First-principles data

Within PBE+D3(BJ), a sheet of Janus SnSSe [P3m1] (3 layers) is found to have an average nearest-neighbor distance of 2.639 Å, an out-of-plane distance between the outermost atoms of 14.93 Å and an average interlayer spacing of 5.928 Å.

Within DFT (PBEsol), the (11-20) surface of RhCo intermetallic [No. 166] (6.5 Å film) is found to have an average nearest-neighbor distance of 2.458 Å, a film thickness (nucleus to nucleus) of 5.086 Å and a minimum interatomic distance of 2.368 Å.

Within DFT (PBE), a (001) film of NbC (about 11 Å thick, with Hf for the outermost Nb) is found to have an average nearest-neighbor distance of 2.208 Å, an out-of-plane distance between the outermost atoms of 9.059 Å and a separation between a replacement atom and the closest atom in the rest of the thin film of 2.192 Å.

Within DFT (PBEsol), the (100) surface of IrCoNiSi6 [Imm2] (5.7 Å film) is found to have an average nearest-neighbor distance of 2.304 Å, a film thickness (nucleus to nucleus) of 3.901 Å and a minimum interatomic distance of 2.270 Å.

The (100) surface of low cristobalite (SiO2) (10.1 Å film) was studied in DFT (PBEsol), where its average nearest-neighbor distance equals 1.581 Å, its film thickness (nucleus to nucleus) equals 9.205 Å and its minimum interatomic distance equals 1.527 Å.

Within DFT (r2SCAN), the (110) surface of AlSb (aluminum antimonide) (13.1 Å film) is found to have an average nearest-neighbor distance of 2.663 Å, a film thickness (nucleus to nucleus) of 11.46 Å and a minimum interatomic distance of 2.645 Å.

Within DFT (PBE), the (100) surface of WMoSi4 (tungsten molybdenum silicide) [No. 65] (6.8 Å film) is found to have an average nearest-neighbor distance of 2.557 Å, a film thickness (nucleus to nucleus) of 4.597 Å and a minimum interatomic distance of 2.525 Å.

The (111) surface of CaF2-type CoSi2 (9.2 Å film) was studied in DFT (PBEsol), where its average nearest-neighbor distance equals 2.287 Å, its film thickness (nucleus to nucleus) equals 7.593 Å and its minimum interatomic distance equals 2.272 Å.

Within DFT (PBEsol), the (110) surface of AlInGaPSb2 [No. 20] (17.2 Å film) is found to have an average nearest-neighbor distance of 2.557 Å, a film thickness (nucleus to nucleus) of 15.79 Å and a minimum interatomic distance of 2.381 Å.

Within DFT (PBE), the (110) surface of PbGe [F-43m] (9.1 Å film) is found to have an average nearest-neighbor distance of 2.782 Å, a film thickness (nucleus to nucleus) of 7.565 Å and a minimum interatomic distance of 2.759 Å.

The (100) surface of Sc5GaN6 (scandium gallium nitride) [No. 12] (13.5 Å film) was studied in DFT (PBE), where its average nearest-neighbor distance equals 2.189 Å, its film thickness (nucleus to nucleus) equals 11.17 Å and its minimum interatomic distance equals 2.162 Å.

Within DFT (PBEsol), the (100) surface of MgSiO3 [C2/m] (20.7 Å film) is found to have an average nearest-neighbor distance of 1.775 Å, a film thickness (nucleus to nucleus) of 19.57 Å and a minimum interatomic distance of 1.622 Å.

The (100) surface of AuSn2Sb2 [Aea2] (9.9 Å film) was studied in DFT (PBEsol), where its average nearest-neighbor distance equals 2.745 Å, its film thickness (nucleus to nucleus) equals 8.569 Å and its minimum interatomic distance equals 2.711 Å.

The (110) surface of TiNbGa2 intermetallic [No. 47] (9.1 Å film) was studied in DFT (LDA), where its average nearest-neighbor distance equals 2.693 Å, its film thickness (nucleus to nucleus) equals 7.448 Å and its minimum interatomic distance equals 2.589 Å.

Within DFT (PBE), the (111) surface of Ni (4.1 Å film) is found to have an average nearest-neighbor distance of 2.444 Å, a film thickness (nucleus to nucleus) of 1.977 Å and a minimum interatomic distance of 2.444 Å.

Within DFT (PBE), the (11-20) surface of CuInO2 (copper indium oxide) [No. 160] (5.2 Å film) is found to have an average nearest-neighbor distance of 1.960 Å, a film thickness (nucleus to nucleus) of 3.594 Å and a minimum interatomic distance of 1.855 Å.

Within DFT (PBE), the (10-11) surface of Bi-I (7.5 Å film) is found to have an average nearest-neighbor distance of 3.127 Å, a film thickness (nucleus to nucleus) of 5.530 Å and a minimum interatomic distance of 3.127 Å.

Within r²SCAN+D3(BJ), a two-dimensional (2D) nanosheet of ZrSSe [No. 12] (2 layers) is found to have an average nearest-neighbor distance of 2.605 Å, an out-of-plane distance between the outermost atoms of 9.308 Å and an average interlayer spacing of 6.083 Å.

Within PBE+D3(BJ), a sheet of ZrSeTe [P3m1] (5 layers) is found to have an average nearest-neighbor distance of 2.750 Å, an out-of-plane distance between the outermost atoms of 28.84 Å and an average interlayer spacing of 6.352 Å.

The (001) surface of YInN2 (yttrium indium nitride) [No. 141] (7.0 Å film) was studied in DFT (PBE), where its average nearest-neighbor distance equals 2.318 Å, its film thickness (nucleus to nucleus) equals 4.764 Å and its minimum interatomic distance equals 2.277 Å.

The (110) surface of Hf3TiC2N2 [P4mm] (4.5 Å film) was studied in DFT (PBE), where its average nearest-neighbor distance equals 2.154 Å, its film thickness (nucleus to nucleus) equals 2.421 Å and its minimum interatomic distance equals 2.063 Å.

Within DFT (PBEsol), the (110) surface of ZrVC2 (zirconium vanadium carbide) [No. 123] (6.7 Å film) is found to have an average nearest-neighbor distance of 2.117 Å, a film thickness (nucleus to nucleus) of 4.486 Å and a minimum interatomic distance of 1.960 Å.

The (100) surface of Sc2S2Se [No. 119] (9.4 Å film) was studied in DFT (LDA), where its average nearest-neighbor distance equals 2.467 Å, its film thickness (nucleus to nucleus) equals 7.949 Å and its minimum interatomic distance equals 2.328 Å.

Within DFT (PBEsol), the (001) surface of MoSi2-type Au2Al [No. 139] (13.1 Å film) is found to have an average nearest-neighbor distance of 2.717 Å, a film thickness (nucleus to nucleus) of 11.54 Å and a minimum interatomic distance of 2.676 Å.